When YWC2 [#62] is calculated with DFT-r2SCAN, the width of the hyperbolic range of photon energy is 0.00 eV, the chroma C* is 3, the lightness L* is 74, the redness a* is 1, the yellowness b* is 3 and the least plasma energy over polarisations is 2.40 eV.
We ran r2SCAN+rVV10 on Cu2MgTe2 [#164] and found that its net moment is 0.00 μB/atom.
When SrHoNiH5 [P21/c] is calculated with DFT-r2SCAN (remark: 4f levels left out), the calculated band gap is 1.08 eV.
We ran rev-vdW-DF2 on SrCaSbBr [#160] and found that its net moment is 0.00 μB/atom.
We ran DFT-r2SCAN on Sc8CO7 [#225] and found that its density is 4.47 g/cm³, its energy above competing phases is 36 meV/atom and its states at Fermi level is 0.36 per eV per atom.
We ran r2SCAN+rVV10 on Ba4Bi2N [I4/mmm] and found that its density is 6.24 g/cm³, its energy above competing phases is 86 meV/atom, its cohesive energy is 3.71 eV/atom and its states at Fermi level is 0.45 per eV per atom.
We ran r2SCAN+rVV10 on ScInS2 [#166] and found that its bulk modulus is 55 GPa.
We ran DFT-PBEsol on Ga3Ge2As2 [#8] and found that its bulk modulus is 64 GPa.
We ran Boltzmann equation in r2SCAN+rVV10 on Au2SbAsTe2 [#9] (temperature: 300) and found that its mean lattice thermal conductivity at 300 K by the Boltzmann equation in r2SCAN is 2.59 W/(m K), its lattice thermal conductivity in its worst direction at 300 K by the Boltzmann equation in r2SCAN is 1.49 W/(m K), its ratio of the best direction's lattice thermal conductivity to the worst's at 300 K by the Boltzmann equation in r2SCAN is 2.29, its mean width of the phonons, as a share of their frequency, at 300 K by the Boltzmann equation in r2SCAN is 1.10 % and its share of the lattice thermal conductivity that is tunnelling between modes at 300 K by the Boltzmann equation in r2SCAN is 2.00 %.
When PtSiS3 [#12] is calculated with r2SCAN+rVV10, the shear modulus is 14 GPa and the Young's modulus is 37 GPa.
We ran DFT-HSE06 on CsGe8H [#10] and found that its birefringence at 193 nm on HSE06's bands is 0.266 and its refractive index at 193 nm on HSE06's bands is 1.17.
We ran DFT-r2SCAN on In9O8 [#225] and found that its net moment is 0.00 μB/atom.
We ran anisotropic Eliashberg theory in r2SCAN on WRe [#131] and found that its superconducting temperature by anisotropic Eliashberg theory in r2SCAN is 15.5 K. In experiments on WRe (tetragonal, P42/mnm), the superconducting temperature is 5.2 K.
We ran r2SCANh on LiHfO(AsO4) [#62] and found that its electronic permittivity is 3.22, its lowest optical vibration at Γ is -74 cm⁻¹ and its highest vibration at Γ, with the longitudinal shift is 994 cm⁻¹.
When cubic Laves phase LaMg2 (spin-orbit: if heavy) is calculated with anisotropic Eliashberg theory in r2SCAN, the superconducting temperature by anisotropic Eliashberg theory in r2SCAN, with any correction for spin-orbit coupling is 1.0 K.
When 3R-AgCoO2 is calculated with r2SCAN+U, the shear modulus is 59 GPa and the Young's modulus is 160 GPa.
We ran DFT-HSE06 on Ga3BN4 [#8] and found that its calculated least direct gap is 3.67 eV, its calculated band gap with spin-orbit coupling is 3.67 eV, its density is 5.79 g/cm³ and its energy above competing phases is 281 meV/atom.
When the (10-11) surface of Li2PtSi3 [#194] is calculated with DFT-r2SCAN, the work function is 4.25 eV.
We ran DFT-r2SCAN on Sc2AlB6 [#191] and found that its energy of formation is -0.63 eV/atom.
We ran DFT-PBEsol on the (2-21) surface of Sc7Ti4N12 [#2] and found that its surface energy is 1.31 J/m2.
We ran r2SCAN with spin-orbit coupling, by independent particles and with the shift to HSE06's gap, where absorption reaches 1 per μm on Sr2AuO3 [#12] (gap: HSE06, wavelength: 589, thickness: 500) (remark: by direct transitions alone, 0.10 eV above the indirect gap) and found that its photon energy at which absorption reaches 1 per μm with spin-orbit coupling is 2.34 eV.
When the (111) surface of CsAgCdTe2 [#62] is calculated with r2SCAN+rVV10, the surface energy is 0.42 J/m2.
We ran DFT-HSE06 on ScAlO3 [P63mc] and found that its calculated least direct gap is 6.15 eV.
When Ba2Ti3Nb5O12 [#99] is calculated with DFT-r2SCAN, the energy of formation is -2.83 eV/atom.